Simulation summary

1. SrAuBi (space group P63/mmc): r2SCAN+rVV10 ρλ along the worst axis 670 ×10⁻¹⁶ Ω m²
2. Zn2PbAs2 (space group P-3m1): r2SCAN ρλ along the worst axis 192 ×10⁻¹⁶ Ω m²
3. Zr4MnIr3 (space group I4/mmm): r2SCAN ρλ along the worst axis 16.9 ×10⁻¹⁶ Ω m², current spin polarization 28 %
4. Y8Au3Te4Se (space group R-3m): r2SCAN+rVV10 ρλ along the worst axis 35.6 ×10⁻¹⁶ Ω m²
5. Ca2Pt2Si3 (space group Cmcm): r2SCAN ρλ along the worst axis 39.8 ×10⁻¹⁶ Ω m²
6. Y5Ga3 (space group C2/m): r2SCAN ρλ along the worst axis 80.0 ×10⁻¹⁶ Ω m², current spin polarization 2 %
7. Te3Se (space group P4/mmm): r2SCAN+rVV10 ρλ along the worst axis 7.29 ×10⁻¹⁶ Ω m²
8. ScCo2Si4 (space group Pnma): r2SCAN ρλ along the worst axis 68.7 ×10⁻¹⁶ Ω m²
9. La6P5S (space group C2/m): r2SCAN+rVV10 ρλ along the worst axis 40.8 ×10⁻¹⁶ Ω m²
10. BaLaPtTe3 (space group Cmcm): r2SCAN+rVV10 ρλ along the worst axis 79.5 ×10⁻¹⁶ Ω m²
11. CaIn12Sn6 (space group R-3): r2SCAN ρλ along the worst axis 19.1 ×10⁻¹⁶ Ω m²
12. Sr3Ga2Ge4 (space group C2/m): r2SCAN ρλ along the worst axis 360 ×10⁻¹⁶ Ω m²